formula & case & method & remark & Cu 2p3/2 binding energy (referenced to the Fermi level, calibrated to one measured line) [eV] & copper 2p3/2 core-electron binding energy shift (ΔCEBE) from the same level in the substrate [eV] \\
\hline
uncovered (111) face of copper & surface Cu atom (bonded to 9 Cu, and to I of the adsorbate; level with the adsorbate-free surface's top heavy atom; one of 3 alike) beside adsorbed atomic I, adsorbed at a surface density of 1.14 × 10¹⁴ per cm² & PBEsol ΔSCF on r²SCAN+rVV10 geometries & its lab check passed, but had no case like this & 932.70 & -0.11 \\